First-principles data

crystal; space group; system; method; remark; result
trigonal NaLi2LaAs2; P-3m1; -; r2SCAN with independent particles and G0W0's gap, where absorption reaches 1 per μm; by direct transitions alone, 0.71 eV above the indirect gap; photon energy at which absorption reaches 1 per μm 1.82 eV
In3AlF6; Pnnm; -; r2SCAN with independent particles and HSE06's gap, where absorption reaches 1 per μm; -; photon energy at which absorption reaches 1 per μm 2.00 eV
triclinic Rb4ZnO3; P-1; -; r2SCAN+rVV10 with independent particles and HSE06's gap, where absorption reaches 1 per μm; by direct transitions alone, 0.09 eV above the indirect gap; photon energy at which absorption reaches 1 per μm 3.10 eV
trigonal MgZn2P2; P-3m1; -; r2SCAN with independent particles and HSE06's gap, where absorption reaches 1 per μm; by direct transitions alone, 1.50 eV above the indirect gap; photon energy at which absorption reaches 1 per μm 2.74 eV
orthorhombic Sr2NbN3; Cmc21; gap: HSE06, wavelength: 589, thickness: 500; PBE with independent particles and HSE06's gap, where absorption reaches 1 per μm; by direct transitions alone, 0.30 eV above the indirect gap; photon energy at which absorption reaches 1 per μm 3.65 eV
Na2Zn2AsP; P-6m2; -; r2SCAN+rVV10 with independent particles and HSE06's gap, where absorption reaches 1 per μm; -; photon energy at which absorption reaches 1 per μm 1.64 eV
monoclinic SnWO4; P21/c; -; r2SCAN+rVV10 with independent particles and HSE06's gap, where absorption reaches 1 per μm; by direct transitions alone, 0.06 eV above the indirect gap; photon energy at which absorption reaches 1 per μm 3.27 eV
FeOCl-type ZrNBr; -; -; r2SCAN+D4 with independent particles and r2SCAN+D4's gap, where absorption reaches 1 per μm; -; photon energy at which absorption reaches 1 per μm 2.23 eV
LiInSnSe4; I-4; -; r2SCAN+rVV10 with independent particles and r2SCAN+rVV10's gap, where absorption reaches 1 per μm; -; photon energy at which absorption reaches 1 per μm 1.81 eV
trigonal K3ICl4; P-3m1; -; an independent-particle absorption spectrum (r2SCAN, shifted to HSE06's gap); -; "photon energy at which absorption reaches 1 per μm 4.78 eV; electronic permittivity by independent particles 2.70; Abbe number 24.2; spread of the onset of absorption between polarisations 0.09 eV; computed height of the onset of absorption above the band gap 1.67 eV"
monoclinic Sb2SiS2F6; C2; -; r2SCAN+rVV10 with independent particles and HSE06's gap, where absorption reaches 1 per μm; -; photon energy at which absorption reaches 1 per μm 3.51 eV
tetragonal In2ZrBr6; P4/mnc; -; r2SCAN+rVV10 with independent particles and HSE06's gap, where absorption reaches 1 per μm; -; photon energy at which absorption reaches 1 per μm 3.16 eV
MgIn2SnP4; P-42m; -; r2SCAN+rVV10 with independent particles and r2SCAN+rVV10's gap, where absorption reaches 1 per μm; by direct transitions alone, 0.15 eV above the indirect gap; photon energy at which absorption reaches 1 per μm 1.15 eV
LiIn2PS2; I-4m2; -; r2SCAN+rVV10 with independent particles and HSE06's gap, where absorption reaches 1 per μm; -; photon energy at which absorption reaches 1 per μm 2.22 eV
foordite SnNb2O6; -; -; r2SCAN with independent particles and HSE06's gap, where absorption reaches 1 per μm; by direct transitions alone, 0.13 eV above the indirect gap; photon energy at which absorption reaches 1 per μm 2.63 eV
orthorhombic Na2NiP2; Cmcm; -; r2SCAN with independent particles and r2SCAN's gap, where absorption reaches 1 per μm; by direct transitions alone, 0.23 eV above the indirect gap; photon energy at which absorption reaches 1 per μm 0.45 eV
orthorhombic LiB5C; P212121; -; r2SCAN+rVV10 with independent particles and HSE06's gap, where absorption reaches 1 per μm; 0.84 eV above the gap; photon energy at which absorption reaches 1 per μm 3.08 eV
SnOF2; C2/c; -; r2SCAN+rVV10 with independent particles and HSE06's gap, where absorption reaches 1 per μm; by direct transitions alone, 0.39 eV above the indirect gap; photon energy at which absorption reaches 1 per μm 4.04 eV
GeAs2S; Pmmn; -; an independent-particle absorption spectrum (r2SCAN+D4, shifted to HSE06's gap); -; "photon energy at which absorption reaches 1 per μm 0.54 eV; electronic permittivity by independent particles 11.32; long-wave birefringence by independent particles 0.790; long-wave refractive index by independent particles 3.36; computed height of the onset of absorption above the band gap 0.03 eV"
GaTeCl; Pmn21; -; an independent-particle absorption spectrum (r2SCAN+D4, shifted to HSE06's gap); by direct transitions alone, 0.34 eV above the indirect gap; photon energy at which absorption reaches 1 per μm 3.40 eV
tetragonal KICl4; P4/mcc; -; an independent-particle absorption spectrum (r2SCAN, shifted to HSE06's gap); by direct transitions alone, 0.75 eV above the indirect gap; photon energy at which absorption reaches 1 per μm 3.82 eV
orthorhombic Na2PdTe2; Cmc21; gap: own, wavelength: 589, thickness: 500; r2SCAN with independent particles and r2SCAN's gap, where absorption reaches 1 per μm; by direct transitions alone, 0.53 eV above the indirect gap; photon energy at which absorption reaches 1 per μm 1.22 eV
orthorhombic TeSeO4; Ima2; -; r2SCAN with independent particles and HSE06's gap, where absorption reaches 1 per μm; by direct transitions alone, 0.12 eV above the indirect gap; photon energy at which absorption reaches 1 per μm 4.31 eV
InSiTe3; P-31m; -; an independent-particle absorption spectrum (r2SCAN, shifted to HSE06's gap); by direct transitions alone, 0.65 eV above the indirect gap; photon energy at which absorption reaches 1 per μm 1.46 eV